Crystal, Case, Theory, Remark, Areal density of contacts between oxygen in the film and tungsten in the electrode [per nm²], Minimum O(film)–W(electrode) interatomic distance d_min [Å], Average contact length d_avg from oxygen in the film to tungsten in the electrode [Å], Areal density of contacts between zirconium in the film and tungsten in the electrode [per nm²], Minimum Zr(film)–W(electrode) interatomic distance d_min [Å], Average contact length d_avg from zirconium in the film to tungsten in the electrode [Å]
ferroelectric Pca2_1 Hf0.5Zr0.5O2(001) film sandwiched between W(110) electrodes under short-circuit conditions, "8 cation planes thick, ordered alloy, bcc W strained to fit the film, abrupt single-domain model, polarization counted from cubic fluorite, with 1/2 N added for each outermost cation at its top interface, polarized toward the top interface, at the interface that the polarization points away from", r2SCAN+rVV10, not checked against measurements, 18.9, 2.06, 2.18, 13.9, 2.94, 3.42